Computed values

one scandium atom on an unsupported 1H-WSe2 monolayer with two neighbouring selenium vacancies on the upper side
functional: RPBE on r²SCAN+rVV10 geometries
remark: the same calculation in r2SCAN+rVV10 missed its lab check
binding energy (at its deepest site, against the free atom, positive if bound): 4.07 eV
energy relative to the free atom (at the transition state for passing through): -0.50 eV
energy relative to an adatom on the pristine sheet (at its deepest site): -3.16 eV
energy relative to an adatom on the pristine sheet (at the transition state for passing through): 0.40 eV

iridium [Fm-3m], C-F pair, with C interstitial and F substituting off-center for Ir,, 108-site supercell, C–F distance 1.33 Å, 3 shared host neighbors, C coordinated by 3 Ir and F by 12 Ir
functional: PBEsol on rescaled r²SCAN geometries
remark: not checked against measurements; may include binding to the vacancy beside F; the interaction reaches far, so further shells and periodic images may matter
binding energy (positive if they attract): 1.163 eV

Co [Fm-3m], Mn-F pair (Mn on Co's site and F off-centre on a vacant Co site), 108-site supercell
functional: RPBE on rescaled r²SCAN geometries
remark: the same calculation in r2SCAN missed its lab check on indium's pairs in Cu and Ag; may include binding to the vacancy beside F
binding energy (of the most stable configuration found, positive if they attract): 0.276 eV

hexagonal ruthenium [P63/mmc], Al-Cl complex (substitutional Al and off-center substitutional Cl on two Ru sites), cell with 96 lattice sites, actual separation 3.57 Å, nominal site separation 3.79 Å, 2 bridging host atoms, Cl 3-fold coordinated to Ru
functional: RPBE on rescaled r²SCAN geometries
remark: the same calculation in r2SCAN missed its lab check on indium's pairs in Cu and Ag; may include binding to the vacancy beside Cl; the interaction reaches far, so further shells and periodic images may matter
binding energy (positive if they attract): -0.055 eV

nickel monosilicide [Pnma], interstitial H paired with C sitting off-centre in the Ni vacancy, MnP prototype, 96-site supercell, pair distance 2.57 Å, 1 common host neighbour, C coordinated by 4 Si and 1 Ni, H by 2 Ni and 2 Si
functional: PBEsol on rescaled r²SCAN geometries
remark: not checked against measurements; may include binding to the vacancy beside C; the interaction reaches far, so further shells and periodic images may matter
binding energy (positive if they attract): 0.034 eV

molybdenum [Im-3m], Si_Mo–Cl_Mo defect pair, supercell with 108 lattice sites
functional: RPBE on rescaled r²SCAN geometries
remark: the same calculation in r2SCAN missed its lab check on indium's pairs in Cu and Ag; may not be converged with the k-mesh
binding energy (of the most stable configuration found, positive if they attract): 0.038 eV

Cu [Fm-3m], Rh-N pair (Rh on Cu's site and interstitial N), 108-site supercell, 4.07 Å apart, sharing 1 host neighbour, N beside 6 Cu
functional: PBEsol on rescaled r²SCAN geometries
remark: not checked against measurements
binding energy (positive if they attract): 0.000 eV

single F atom on free-standing single-layer 1H-WSe2 with a monovacancy in the upper Se plane
functional: r²SCAN+rVV10
remark: barely checked against measurements
binding energy (at its deepest site, against the free atom, positive if bound): 4.25 eV
energy relative to ½ F2 (at its deepest site): -3.41 eV
energy relative to an adatom on the pristine sheet (at its deepest site): -2.73 eV